DFT results

Au6 Hf1 Y1 (P4mm) was studied in DFT (r2SCAN), where its ΔE_f equals -0.6 eV atom⁻¹.
Within DFT (r2SCAN), the (110) facet of B12 Cu1 Li1 Si2 (C2/m) is found to have an E_surf of 2.2 J/m^2.
The (001) facet of Pt2 Sn1 (P4/mmm) was studied in r²SCAN+rVV10, where its E_surf equals 0.3 J/m^2.
Within RPBE, the (001) facet of Hf9 Li3 N11 (P2/m) (slab: large) is found to have an E_ads of CO (RPBE) of -0.36 eV.
Within DFT (r2SCAN), TaW2Ir (P4/nmm) is found to have a bulk elastic modulus of 278 GPa.
Sr2Ag(BO3)2 (C2/m) was studied in DFT (r2SCAN), where its net magnetic moment μ equals 0.0 μB per atom.
Within DFT (r2SCAN), Al2 H1 O4 Pd1 (P6₃/mmc) is found to have a ΔE_f of -2.3 eV atom⁻¹.
Within DFT (r2SCAN), Al1 In1 O3 (R3m) is found to have a shear modulus of 96 GPa and a modulus of elasticity in tension of 249 GPa.
Within r²SCAN+rVV10, As2 S1 Sr4 (I-42d) is found to have an average volume per atom of 29 Å³/atom.
The (100) facet of Dy1 S3 Sc1 (Pnma) was studied in r²SCAN+rVV10, where its E_surf equals 1.0 J/m^2.
The (10-11) facet of Al7 Cu1 Zr4 (R-3m) was studied in DFT (r2SCAN), where its E_surf equals 1.9 J/m^2.
Within HSE06 with spin-orbit coupling, KCdF₃ (potassium cadmium fluoride) (Pnma) is found to have a calculated bandgap energy of 6.1 eV.
In5 Ni2 Zr4 (P2/m) was studied in DFT (r2SCAN), where its shear modulus equals 57 GPa and its modulus of elasticity in tension equals 143 GPa.
Within the study of doping limits (r²SCAN, against HSE06's band edges), tetragonal barium peroxide is found to have an E_F − E_V at the p-type doping limit of 0.20 eV.
Within DFT (r2SCAN), B1 Pd1 (Cmcm) is found to have a net magnetic moment μ of 0.0 μB per atom.
Ti2Ta14WSi4B18 (Cmmm) was studied in DFT (r2SCAN), where its bulk elastic modulus equals 280 GPa.